With MACE-MPA-0 (machine-learned potential), we obtain for V8Au2AlSiB4 (Imm2) a Voigt–Reuss–Hill shear modulus of 49.66 GPa, a VRH Young's modulus of 131.7 GPa, a Γ-point frequency of the computational cell's topmost phonon branch of 452.5 1/cm, an energy relative to the composition-weighted average of V4AuAlB2 and V4AuSiB2 in their P-6m2 forms of 0.120 meV/atom, a Poisson's ratio (Voigt–Reuss–Hill average) of 0.326 and a polycrystalline longitudinal sound velocity of 5.115 km s⁻¹.

With DFT-LDA, we obtain for Ge at the Si position (Ge_Si) in La5Si2Sb (Fmmm) (1 in 8) (remark: doubtful: it includes the strain energy of another functional's geometry) a substitution energy of -0.28 eV.

With GFN1-xTB (tight binding), we obtain for Bi at the Mo position (Bi_Mo) (site 2 of 2) in ZrWMo2S8 (P3m1) (1 in 8) (remark: doubtful: it relaxed to a cell whose proportions differ from the given one's by over 8%) a density of states N(E) averaged over approximately E_F ± 0.4 eV of 0.213 states/eV per atom.

With HSE, we obtain for InAl2N2As (Cm) a density of states N(E) averaged over approximately E_F ± 0.4 eV of 0.036 states/eV per atom.

With PET-OMAD-S (machine-learned potential), we obtain for NbB2 (P6_3/mmc) an atomic volume of 9.7 Å3/atom.

Calculations on Li at the Zr position (Li_Zr) in scheelite ZrGeO4 (1 in 8) with HSE (remark: doubtful: it includes the strain energy of another functional's geometry) yield a substitution energy of 14.00 eV.

With r²SCAN, we obtain for Ba6PdAg5 (100) (Cmmm) (8.4 Å film) a density of states N(E) averaged over approximately E_F ± 0.2 eV of 0.835 states/eV per atom.

With HSE, we obtain for a neutral F interstitial in Sc2InF7 (Cmmm) (30-atom cell) a largest host-atom relaxation distance of 1.190 Å.